First-principles data

r2SCAN meta-GGA gives NbTaSi2As2 (P4mm) a C11 of 303 GPa, a C12 of 94.9 GPa, a C13 of 88.9 GPa, a C33 of 328 GPa, a C44 of 86.6 GPa and a C66 of 149 GPa.